First-principles data

Compound  Case  Functional  Remark  Harmonic wavenumber (intensity-weighted mean) [cm-1]  Anharmonic wavenumber (Morse estimate) [cm-1]  Harmonic wavenumber with D in place of H [cm-1]
α-cristobalite SiO₂(101) surface with 4.9 single silanol groups per nm²  band of the symmetric C-H stretch of CH3 bonded to C (2 modes per cell) at the reacting site after the step O-H* + Ru(EtCp)(dmpd) → O-Ru(dmpd)* + EtCpH (dmpd = 2,4-dimethylpentadienyl), slab model with a cell area of 1.6 nm²  r2SCAN+rVV10  such values missed their lab check in r2SCAN+rVV10; the product may have lower forms  3009  2881  2164